DFT results

[WC] B20 cobalt monosilicide (P213): volume = 11 Å³/atom